DFT results

| Formula | Space group | System | Theory | Remark | Result |
|---|---|---|---|---|---|
| InAlBAs3 | Pm | - | PET-OMat-S (machine-learned potential) | - | θD from the mean sound velocity 334.0 K |
| K2CaSnO4 | P2/m | S substituting for O (next to 1 Ca and 2 Sn), 1 in 16 | HSE | doubtful: it includes the strain energy of another functional's geometry | ΔE_sub 2.30 eV |